1T-palladium diselenide (-1% uniaxial strain along [0001]) was studied in DFT-r2SCAN, where its average transverse strain equals 0.163 %.
Within DFT-r2SCAN, tetragonal Fr2NbSeCl5 [I4mm] (+3% uniaxial strain along [001]) is found to have an average transverse strain of -0.779 %.
Within DFT-PBEsol, tetragonal RbNaS [P4/nmm] (+1% uniaxial strain along [001]) is found to have an average transverse strain of -0.342 %.
Zn2PBr [I-42d] (-1% uniaxial strain along [001]) was studied in DFT-r2SCAN, where its average transverse strain equals 0.393 %.